Simulation summary

crystal  system  functional  remark  result
α-cristobalite SiO2(101) with 4.9 single silanols per nm²  band of the Si-O stretch of OH bonded to Si (mixed with the motion of the slab's own bonds; bend of OH bonded to Hf and Si; 6 modes per cell) at the reacting site after the step O-H* + Hf(OiPr)4 → O-Hf(OiPr)3* + iPrOH, 1.6 nm² cell  GGA-PBEsol  not checked against measurements; another conformer than in r2SCAN+rVV10; the product may have lower forms  per-cell infrared absorption intensity for light polarized normal to the surface 330 km/mol
a-Si3N4 with NH2 and NH surface densities of 4.3 and 4.3 nm⁻²  band of the symmetric N-H stretch of NH2 bonded to Si (2 modes per cell) at the reacting site before the step N-H* + HfCl4 → N-HfCl3* + HCl, simulation cell of 1.2 nm²  GGA-PBEsol  not checked against measurements; one small patch, and a learned potential made the glass; rough, from few k-points  per-cell infrared absorption intensity summed over x and y in the surface plane 8.8 km/mol
a-InGaZnO4 (6.9 OH/nm²)  band of the bend of OH bonded to Ga and In (mixed with the bend of OH bonded to two Zn; the 3rd highest in wavenumber of 4 such; one mode per cell) at the reacting site after the step O-H* + WF6 → O-WF5* + HF, simulation cell of 1.2 nm²  r2SCAN+rVV10  not checked against measurements; one small patch, and a learned potential made the glass; the product may have lower forms  per-cell infrared absorption intensity for light polarized normal to the surface 0.3 km/mol
clean (0001) surface of ruthenium  band of the up-and-down vibration of H bonded to three Ru (mixed with the in-plane vibration of H bonded to three Ru; 3 modes per cell) at the reacting site after the step SiH3* → SiH2* + H* (earlier: SiH4 dissociates at its bond to H), simulation cell of 1.0 nm²  r2SCAN+rVV10  not checked against measurements; other bonds also changed, which the equation doesn't show; the product may have lower forms  per-cell infrared absorption intensity for light polarized normal to the surface 0.0 km/mol
clean 2×1-reconstructed Si(001) surface  band of the Si-H stretch of SiH bonded to C and two Cl (one mode per cell) at the reacting site after the step SiH2Cl2(g) → SiHCl2* + H* (at the two atoms of one dimer (bare Si and bare C)), simulation cell of 2.4 nm²  r2SCAN+rVV10  not checked against measurements; the product may have lower forms  per-cell infrared absorption intensity for light polarized normal to the surface 0.7 km/mol